Crystal, Symmetry, Theory, Heat of formation [eV/atom]
ordered Ta₀.₅Nb₀.₅AsO₅, #99, LDA, -2.3